First-principles data

| formula | symmetry | case | theory | remark | result |
|---|---|---|---|---|---|
| monoclinic hafnium(IV) oxide | P21/c | Hf-site Ti adjacent to an O vacancy, q = +1, S = 1/2, 3-fold coordinated O site with a mean Hf–O distance of 2.08 Å, approximate C1 symmetry | DD-PBE0 on HSE06 geometries | - | total hafnium spin population 0.03 electrons; total oxygen spin population 0.10 electrons; total titanium spin population 0.87 electrons |
| hafnon (hafnium(IV) silicate) | - | Hf vacancy, -3 charge state, S = 1/2, symmetry close to Cs | r²SCAN on HSE06 geometries | this charge is never the stable one | total hafnium spin population -0.01 electrons; total oxygen spin population 1.02 electrons; total silicon spin population -0.01 electrons |